C4H7AsO2S2 [P212121]; r²SCAN, static, by perturbation theory; powder-averaged static SHG coefficient 2.13 pm/V; maximum static SHG coefficient for parallel polarizations 2.91 pm/V